{"compound": "clean Si(001)-2×1, with its top layer of Sb", "system": "reaction Ga (adatom) + Sb (top layer) → Ga (top layer) + Sb (adatom) (incorporation of an adatom), 2.36 nm² surface cell", "method": "r2SCAN+rVV10", "Hirshfeld charge of the Ga atom (as an adatom) [e]": 0.12, "Hirshfeld charge of the Ga atom (in the top layer) [e]": 0.07}